Computed values

Ni₅Pr (space group P6/mmm)
functional: r2SCAN
ρ: 8.70 g/cm^3
signed distance to the hull of all other phases (positive above): -35 meV atom⁻¹
electronic density of states at the Fermi level N(EF): 0.72 per eV per atom
observed: density 8.55 g/cm³ (CaCu5 type, X-ray density from lattice constants)